Mn4As3O11H5 in P-1 / r2SCAN+U+rVV10 / density 3.77 g/cm³ / energy above competing phases -2 meV/atom
diindium triselenide in R3m / r2SCAN+rVV10 / density 5.68 g/cm³ / cohesive energy 3.36 eV/atom [experiment: In2Se3 (P63/mmc): density = 5.67 g/cm³; In2Se3 (phase not stated): cohesive energy = 3.05 eV per atom (heats of formation)]
niobium tin carbide in R-3m / r2SCAN meta-GGA / density 7.98 g/cm³ / cohesive energy 6.33 eV/atom / states at Fermi level 0.522 per eV per atom [experiment: Nb2SnC (P63/mmc): density = 8.4 g/cm³ (theoretical density from lattice parameters)]
SnP2N4 in Pna2_1 / r2SCAN+rVV10 / density 4.41 g/cm³ / energy above competing phases 7 meV/atom / cohesive energy 4.76 eV/atom
CoRhGa2 in Fm-3m, no spin / r2SCAN meta-GGA / density 9.92 g/cm³ / cohesive energy 4.37 eV/atom / states at Fermi level 0.411 per eV per atom
Hf3AuN2 in Cmcm / r2SCAN meta-GGA / density 14.83 g/cm³ / cohesive energy 6.81 eV/atom / states at Fermi level 0.37 per eV per atom
Li29MgZnO(CN2)15(NH2) in Cm / r2SCAN+rVV10 / density 1.64 g/cm³ / energy above competing phases 35 meV/atom / cohesive energy 4.80 eV/atom
ZnAg2O4 in Fddd / r2SCAN meta-GGA / density 6.20 g/cm³ / energy above competing phases 157 meV/atom / cohesive energy 3.06 eV/atom
Co4TaZr in F-43m / r2SCAN meta-GGA / density 10.52 g/cm³ / energy above competing phases 96 meV/atom / cohesive energy 5.54 eV/atom / states at Fermi level 0.82 per eV per atom
TiGe in Pnma / r2SCAN meta-GGA / density 6.26 g/cm³ / energy above competing phases 39 meV/atom / cohesive energy 4.90 eV/atom / states at Fermi level 0.32 per eV per atom [experiment: TiGe (orthorhombic, Pmm2): density = 5.86 g/cm³]
BiB3S6 in P6_3/m / r2SCAN meta-GGA / density 2.95 g/cm³ / energy above competing phases 16 meV/atom / cohesive energy 4.30 eV/atom
CuPt4Ba2Sb3 in C2 / r2SCAN meta-GGA / density 10.62 g/cm³ / energy above competing phases 17 meV/atom / cohesive energy 4.62 eV/atom / states at Fermi level 0.38 per eV per atom
CaSnGe in Cmcm / r2SCAN+rVV10 / density 4.98 g/cm³ / energy above competing phases 119 meV/atom / cohesive energy 3.70 eV/atom / states at Fermi level 0.48 per eV per atom
Sn2Ni3Sb in Cmcm / r2SCAN meta-GGA / density 8.72 g/cm³ / energy above competing phases -2 meV/atom / cohesive energy 4.08 eV/atom / states at Fermi level 0.47 per eV per atom
RbAl3Sb2Te2 in I-4m2 / r2SCAN+rVV10 / density 4.33 g/cm³ / energy above competing phases 32 meV/atom / cohesive energy 3.39 eV/atom
OsRu in P-6m2 / r2SCAN meta-GGA / density 17.59 g/cm³ / energy above competing phases 3 meV/atom / cohesive energy 7.22 eV/atom / states at Fermi level 0.67 per eV per atom
CsBa3ON6F3 in C2/m / r2SCAN+rVV10 / density 4.29 g/cm³ / energy above competing phases 21 meV/atom / cohesive energy 4.88 eV/atom
AlCsTe2 in C2/m / r2SCAN+rVV10 / density 4.35 g/cm³ / energy above competing phases 24 meV/atom / cohesive energy 3.37 eV/atom
ZnCs4Se3 in P2_13 / r2SCAN+rVV10 / density 4.45 g/cm³ / energy above competing phases 22 meV/atom / cohesive energy 2.87 eV/atom
SrRb2Sb4O12 in R-3 / r2SCAN+rVV10 / density 5.34 g/cm³ / energy above competing phases 4 meV/atom / cohesive energy 4.53 eV/atom
VPaO5 in Pnma / r2SCAN+rVV10 / density 4.35 g/cm³ / energy above competing phases 29 meV/atom / cohesive energy 6.89 eV/atom
MoLa3N5 in I4/mcm / r2SCAN meta-GGA / density 6.85 g/cm³ / energy above competing phases 9 meV/atom / cohesive energy 5.99 eV/atom
orthorhombic perovskite barium hafnium sulfide / r2SCAN+rVV10 / density 5.62 g/cm³ / cohesive energy 5.79 eV/atom
MgB2C2 in P-3m1 / r2SCAN meta-GGA / density 3.15 g/cm³ / cohesive energy 5.88 eV/atom